First-principles data

InGaZnO4 quenched into the amorphous state at 270 K ps⁻¹, O atom (bonded to 3 Ga at 1.83 to 1.95 Å), defect-free, melt-quenched sample 5
functional: HSE06 on r2SCAN geometries
remark: such values missed their lab check; a learned potential made the glass
quadrupole coupling C_Q of ¹⁷O: 3.76 MHz

non-crystalline In–Ga–Zn oxide with [In]:[Ga]:[Zn] = 4:2:3, O atom (bonded to 2 In and 2 Zn; 3.68 Å from the defect) at interstitial H (charge -1; as H on metal; nearest metals Ga at 1.8 Å, In at 1.8 Å, Zn at 2.5 Å, In at 2.8 Å and Ga at 2.8 Å)
functional: HSE06 on r2SCAN geometries
remark: such values missed their lab check; a learned potential made the glass; usually not the lowest form at this charge
quadrupole coupling C_Q of ¹⁷O: 2.40 MHz

non-crystalline In–Ga–Zn oxide with [In]:[Ga]:[Zn] = 2:1:1, O atom (bonded to 1 In, 1 Ga and 1 Zn at 1.81 to 2.06 Å), defect-free, melt-quenched sample 2
functional: r²SCAN
remark: such values missed their lab check; a learned potential made the glass
quadrupole coupling C_Q of ¹⁷O: 4.06 MHz
field-gradient asymmetry η: 0.54

amorphous indium zinc oxide with an atomic In:Zn ratio of 1:1, O atom (bonded to 3 In and 1 Zn; 2.73 Å from the defect) at an O vacancy (charge 0; the missing O was bonded to 3 In; nearest metals In at 1.8 Å, In at 1.9 Å, In at 2.7 Å, Zn at 3.0 Å and Zn at 3.3 Å)
functional: HSE06 on r2SCAN geometries
remark: such values missed their lab check; a learned potential made the glass; the sign means little, as η is near 1
quadrupole coupling C_Q of ¹⁷O: -2.12 MHz